DFT results

α-diantimony tritelluride, rhenium replacing antimony (Re_Sb), optimal growth conditions for doping, Re at -0.07 eV and Sb at 0 eV on a chemical-potential scale where the pure elements are 0 by r²SCAN+rVV10 with HSE06 band edges (remark: an unsure finite-size correction; a lower state may be missing; not checked against measurements) → formation energy at the VBM for charge state +2 1.72 eV, formation energy at the VBM for charge state +1 1.56 eV, defect formation energy at mid-gap 1.77 eV